First-principles data

compound; space group; system; functional; remark; result
fluorinated rutile SnO2(110) (9.3 F/nm²); -; reaction Sn* + 4 F* + 2 CH4(g) → Sn vacancy + SnF2(CH3)2(g) + 2 HF(g) at a top Sn atom (originally bonded to 5 O and 1 F), A = 1.29 nm² per surface cell; rev-vdW-DF2//r2SCAN+rVV10; "r2SCAN+rVV10 missed its lab check on which materials etch; sensitive to the slab's thickness"; ΔE_rxn per atom removed (overall reaction) 5.60 eV
alpha-Al2O3; R-3c; N on O's site next to interstitial H, charge -1, spin 1/2, about C1 symmetry, nucleus: O with 4 Al at 1.87 to 1.98 Å and 1 H at 2.04 Å, 2.04 Å from the atom with the most spin, mean of 2 alike; DD-PBE0 on HSE06 geometries; this charge is never the stable one; "¹⁷O isotropic hyperfine coupling constant -40.1 MHz; uniaxial hyperfine constant b of the oxygen-17 nucleus (A∥ = a + 2b) -9.11 MHz; nuclear quadrupole coupling constant of ¹⁷O 2.33 MHz; N↑ − N↓ in the atom's Voronoi cell 0.049 electrons"
amorphous InGaZnO4 (cooled at 270 K/ps); -; "O atom (bonded to 1 In, 1 Ga and 2 Zn; 2.74 Å from the defect) at interstitial H (charge +1; as a hydroxyl; nearest metals In at 2.6 Å, In at 2.7 Å, In at 2.8 Å, Ga at 2.8 Å and Zn at 2.9 Å)"; r²SCAN; "such values missed their lab check; a learned potential made the glass; includes a lasting rearrangement of the glass"; "¹⁷O C_Q 4.66 MHz; asymmetry parameter η of the electric field gradient tensor 0.49"
gas-phase dissociative electron attachment e⁻ + GaMeI → GaI⁻ + CH3; -; -; r2SCAN-D4//ωB97X-D3(BJ); not checked against measurements; thermodynamic energy threshold E_thr at 0 K 0.34 eV
e + SnF4(CO) → F + SnF3(CO)+ + 2e (dissociative ionization, gas phase); -; -; r2SCAN-D4//ωB97X-D3(BJ); not checked against measurements; thermodynamic energy threshold E_thr at 0 K 13.46 eV
polar orthorhombic (Pca21) HfO2 with Fe on 12.5% of the cation sites and compensating vacancies on 3.12% of the O sites; -; stress-free, one quasi-random Hf28Fe4O62 cell, uniform polarization reversal with oxygen crossing the cation planes, through Pbcm; DFT-LDA; "not checked against measurements; includes an atom's hop to another site"; "polarisation switching barrier 130.7 meV per formula unit; energy of the switched state relative to the initial state, with the dopant sites unchanged 19.6 meV per formula unit"
restructured bare (001) surface of monoclinic HfO2 following uptake of 0.9 HBr per nm²; -; A = 1.05 nm² per surface cell; r2SCAN+rVV10; -; "Bader charge state (average net charge) of newly added Br attached to 2 Hf -0.68 e; r(Br-Hf), average bond length for added Br atoms bonded to 2 Hf 2.787 Å"
reaction Ti(N(CH3)2)2Cl* + Al(CH3)2Cl2* → Ti(N(CH3)2)2(CH3)Cl* + Al(CH3)Cl2* on Al-terminated γ-TiAl(110); -; -; optB88-vdW//rev-vdW-DF2; this method puts whole depositions too far uphill; energy of reaction with all species adsorbed separately -0.10 eV
I-precovered Ir(111) (6.8 × 10¹⁴ I cm⁻²): H2* → 2 H*; -; lateral cell area: 1.03 nm²; harmonic transition-state theory on r2SCAN+rVV10//rev-vdW-DF2; "the same calculation in rev-vdW-DF2 missed its lab check on clean surfaces' barriers; an adsorbed state may be short-lived; getting through the layer probably has a higher barrier; no saddle was found on the path"; "decadic logarithm of the forward rate coefficient in s⁻¹ at 200 °C 9.6; decadic logarithm of the forward rate coefficient in s⁻¹ at 300 °C 9.8; decadic logarithm of the forward rate coefficient in s⁻¹ at 400 °C 9.9"
polar orthorhombic (Pca21) HfO2 with Nb on 3.12% of the cation sites and N on 1.56% of the anion sites; -; stress-free, one quasi-random Hf31NbO63N cell, single domain, axis 1 the long one and 3 along the polarization as counted from fluorite; r2SCAN+rVV10; -; "e33^clamped-ion 0.63 C/m²; e33, ionic part -2.01 C/m²; clamped-ion elastic modulus C33 457 GPa"
Al(CH3)2 adsorbed on Al-terminated θ-CuAl2(001) precovered with 6.8 CH3 per nm²; -; 1.46 nm² cell; rev-vdW-DF2; "this method missed its lab check on clean surfaces; the surface itself rearranges; the layer rearranges into a higher form than its reference, and a lower one may exist"; "formation energy E_f with respect to solid aluminum and gaseous CH4 and H2 1.39 eV; ΔE_ads relative to the clean surface (positive = weaker adsorption) 0.62 eV"
surface reaction SiHF3_ads → SiF3_ads + H_ads on single-crystal Rh(111); -; -; optB88-vdW//rev-vdW-DF2; not checked against measurements; energy of reaction with all species adsorbed separately -1.24 eV
pristine TiN(100); -; "reaction WCl5 → WCl4* + Cl* at a full inhibitor layer of acetylacetone (enol) (bound by Hacac → C5H7O2* + ½ H2; 3.4 per nm²), at a gas pressure of 10 Pa, in a 1.78 nm² simulation cell"; transition-state theory on rev-vdW-DF2//r2SCAN+rVV10; "not checked against measurements; each molecule is taken to wait as the bound ion; the adsorbed precursor is ionized, so this holds only at about one per cell; with estimated vibrations"; base-10 logarithm of the unimolecular rate constant from the adsorbed state in s⁻¹ at 400 °C -2.4
InP; F-43m; antiphase boundary on (112), after sliding sideways from the ideal structure, mean of two inequivalent boundaries; r²SCAN; "not checked against measurements; the two boundaries charge each other, so it depends on their spacing"; fault energy per unit area 734 mJ/m²
AlN(0001) with 0.75 ML NH2 + 0.25 ML NH3 on the surface Al atoms; -; reaction NH2* + aniline → NHPh* + NH3, slab cell with a surface area of 1.00 nm²; r2SCAN+rVV10; "not checked against measurements; other bonds change too; the polar slab has an unscreened field"; "ΔE, separated reactants → separated products 0.35 eV; reaction energy for desorption of the gaseous product 0.34 eV"
SiHBr adsorbed on the Si-terminated Mo3Si(110) surface; -; -; rev-vdW-DF2; some starts fell apart, so it may be short-lived; "shortest Si(adsorbate)–Si(surface) bond length 2.41 Å; nearest-neighbour Si_ads–Mo_surf distance 2.44 Å; nearest-neighbour H_ads–Mo_surf distance 1.83 Å; length of the Si–H bond in the adsorbed state 1.70 Å; length of the Si–Br bond in the adsorbed state 2.23 Å"
NaSi6; Cmcm, No. 63; relaxed using the r2SCAN functional, a the shortest axis and c the longest; r²SCAN; -; average Fermi velocity 7.44 ×10⁵ m/s
single chlorine solute atom on a substitutional site 2.2 Å below the (0001) surface of titanium; -; Cl does not stay on-site when relaxed; RPBE on rescaled rev-vdW-DF2 geometries; "the same calculation in rev-vdW-DF2 missed its lab check on pure metals; magnetic, but relaxed without spin; a whole plane shifted sideways, so it may depend on the slab's size; metastable, as a structure with a displaced host atom lies lower"; Cl_Ti defect formation energy with chemical potentials fixed by gas-phase HCl minus ½ H2 for Cl and the elemental solid for Ti 1.61 eV
the gas-phase reaction WCl4 + NH3 → WCl3(NH2) + HCl; -; -; transition-state theory on r2SCAN-D4//PBE0-D3(BJ); "not checked against measurements; the saddle lies below the separated products; the barrier from the reactants' complex may be much higher"; "common logarithm of the pseudo-unimolecular rate constant in s⁻¹ at 200 °C with the co-reactant at 100 Pa -1.9; common logarithm of the pseudo-unimolecular rate constant in s⁻¹ at 300 °C with the co-reactant at 100 Pa -0.9; common logarithm of the pseudo-unimolecular rate constant in s⁻¹ at 400 °C with the co-reactant at 100 Pa -0.2"
subsurface interstitial Cl under the Cu(111) surface; -; 2.0 Cl atoms/nm², most stable site 2.15 to 4.3 Å deep; rev-vdW-DF2; "a whole plane shifted sideways, so it may depend on the slab's size; metastable, as a structure with a displaced host atom lies lower"; "ν_min(Cl) (lowest of 3 modes, fixed host) 181 1/cm; Cl local vibrational mode (LVM) frequency, middle of three, host frozen 182 1/cm; highest of the three vibrational frequencies of Cl (host atoms fixed) 219 1/cm"
gaseous Ta(NMe2); -; name: (dimethylamido)tantalum; ωB97M-V without VV10//ωB97X-D3(BJ); not checked against measurements; orientationally averaged static electronic polarizability 17.4 Å^3
shorted parallel-plate capacitor made of (0001)-oriented WZ Al0.67Sc0.33N and (111)-oriented, titanium-terminated TiC electrodes; -; 8 cation layers thick, ordered alloy with zigzag minority-cation chains, rock-salt TiC strained to match the film, abrupt single-domain model, interface with the polarization pointing toward it; r2SCAN+rVV10; "not checked against measurements; the electrode is strained by up to 7.1%"; "interplanar distance from the film's interfacial cation layer to the nearest electrode plane 2.17 Å; Δz_buckling (first electrode layer) 0.02 Å; areal Bader charge density of the nearer half of the electrode 2.60 e/nm²; average Bader charge of the film's outermost N atoms -2.26 e; signed distance from the film's outermost cation plane to its outermost nitrogen atom (outward positive) -0.39 Å"
antipolar o-ZrO2 (Pbca) with Si substituted at 6.25% of the cation sites; -; ε_xx = ε_yy = +1% referred to the polar phase's (111) plane, this phase's own lowest-energy orientation, one SQS realization, Zr30Si2O64; GGA-PBEsol; not checked against measurements; "shortest edge length of the pseudo-cubic unit cell 5.051 Å; intermediate pseudocubic lattice parameter 5.081 Å; longest pseudocubic axis 5.242 Å"
InP (F-43m) at a substitutional Ge doping level of 7.3×10²⁰ cm⁻³ (In-site dopant fraction x = 3.7%); -; periodic dopant array, charge state q = 0, cell fixed to the undoped r2SCAN+rVV10 lattice, no SOC; HSE06 on r2SCAN geometries; this method missed its lab check; calculated Δ(E_C − E_V) on doping for the host-like band edges -0.413 eV